Computed values

Calculations on a Ga atom (bonded to 4 O; 2.88 Å from the defect) at an O vacancy holding one H (charge +1; as H on metal; the missing O was bonded to 1 Ga and 2 Zn; nearest metals Zn at 2.0 Å, Ga at 2.1 Å, Zn at 2.3 Å, Ga at 2.9 Å and Ga at 3.2 Å) in amorphous GaZnO_x (Ga/Zn = 1/1) with r²SCAN (remark: such values missed their lab check; a learned potential made the glass) yield a C_Q(⁷¹Ga) of 22.5 MHz and an EFG asymmetry parameter η of 0.40.

Calculations on a Ga atom (bonded to 4 O at 1.80 to 1.88 Å) (the higher in coupling of 2 such) in amorphous InGaO_x (In/Ga = 1/5) (defect-free, quenched sample 3) with HSE06 on r2SCAN geometries (remark: such values missed their lab check; a learned potential made the glass) yield a C_Q(⁷¹Ga) of 18.1 MHz.

Calculations on a Ga atom (bonded to 4 O at 1.82 to 1.97 Å) in amorphous In-Ga-Zn oxide (In:Ga:Zn = 1:4:1) (defect-free, quenched sample 6) with r²SCAN (remark: such values missed their lab check; a learned potential made the glass) yield a C_Q(⁷¹Ga) of 25.1 MHz and an EFG asymmetry parameter η of 0.87.

Calculations on a Ga atom (bonded to 5 O; 2.31 Å from the defect) at interstitial H (charge -1; as a hydroxyl; nearest metals Ga at 2.3 Å, Ga at 2.5 Å, Ga at 2.5 Å, Ga at 2.6 Å and In at 3.0 Å) in amorphous In-Ga oxide (In:Ga = 1:2) with LAK on r2SCAN geometries (remark: such values missed their lab check; a learned potential made the glass; metals trap two of the electrons, and in HSE06 such forms are almost never as stable as charge +1; includes a lasting rearrangement of the glass) yield a C_Q(⁷¹Ga) of 16.1 MHz.